Computed values

r2SCAN predicts that a (100) slab of tetragonal hafnium germanate [P-421m, tetragonal] (thickness t = 11.6 Å) has a surface energy of 1.16 J/m².
mTASK predicts that a Pb_In center in orthorhombic ordered In0.5Ga0.5Se [Pmma, orthorhombic] (1-in-8 replacement) (remark: doubtful) has a net spin magnetic moment per cell of 0.111 μB and a maximum site-projected spin moment of 0.027 μB.
HSE06 gives an Al_Zn center in rhombohedral Ti2Pt3Zn2 [R-3m, rhombohedral] (1-in-8 replacement) an average DOS within approximately ±0.4 eV of the Fermi level of 0.394 states/eV per atom.
r2SCAN+SOC gives a (101) slab of tetragonal Ba3Mg2 [P4/mmm, tetragonal] (thickness t = 8.4 Å) an E_vac − EF of 2.62 eV.
PBEsol gives a (0001) film of Rh (about 13 Å thick, with Ru for the outermost Rh) an E_vac − EF of 5.27 eV.
HSE06 predicts that Cd4S3Se [Pm] has a computed widest gap in the density of states around EF of 1.893 eV and a computed E_LUMO − E_HOMO of 1.893 eV.
r2SCAN predicts that a Ti_Pd× center (12-fold site) in tetragonal TiPd5Si [P4/mmm, tetragonal] (periodic cell with 28 atoms) has an average DOS within approximately ±0.4 eV of the Fermi level of 0.457 states/eV per atom.
HSE06 gives a (11-20) slab of alpha-gallia [R-3c, rhombohedral] (thickness t = 5.0 Å) a conduction band minimum below the vacuum level of 4.69 eV. Experiment gives Ga2O3 (C2/m) an electron affinity of 4 eV.
r2SCAN gives a Zr_Bi center in trirutile MgBi2O6 (1-in-8 replacement) a unit-cell parameter a of 4.850 Å, a lattice parameter c of 9.739 Å, a ⟨d⟩ from the doped site to its 6 NNs of 2.100 Å and a volumetric strain based on volume per atom of 0.058 %.
r2SCAN predicts that rhombohedral Pt3Cu [R-3m, rhombohedral] has a heat of formation of -0.09 eV per atom.
HLE16 gives rhombohedral ordered Mg0.8Cd0.2Te [R3m, rhombohedral] a directional harmonic mean hole mass ⟨1/mh*⟩⁻¹ of 0.615 m_0.
HSE06 gives a neutral Pt vacancy (site 1 of 2) in MoVPt2Se8 [P2] (24-atom cell) (remark: doubtful: a missing or small moment may come from starting with too little spin, or none) a maximum site-projected spin moment of 0.011 μB.
rMS-RPBEl predicts that a (110) slab of tetragonal Al2CS [I-42d, tetragonal] (thickness t = 8.9 Å) has a conduction band minimum below the vacuum level of 3.72 eV.
r2SCAN gives monoclinic Ti2HgBr4 [C2/m, monoclinic] a heat of formation of -1.20 eV per atom.
LDA gives a (100) slab of monoclinic K2CdCl4 [C2/m, monoclinic] (thickness t = 22.9 Å) a computed direct band gap of 3.602 eV.
PBEsol gives Mo substituting for Sn in fluorite-type PtSn2 [Fm-3m] (1 in 16) an average DOS within approximately ±0.4 eV of the Fermi level of 0.431 states/eV per atom, a spin polarisation in the vicinity of the Fermi level of 6.65 %, a net spin magnetic moment per cell of 1.173 μB and a maximum site-projected spin moment of 0.843 μB.